optB86b-vdW predicts that Pb₂GeSiSe₈ [C2/m] (remark: doubtful: it includes the strain energy of another functional's geometry) has an energy of formation of -0.15 eV/atom.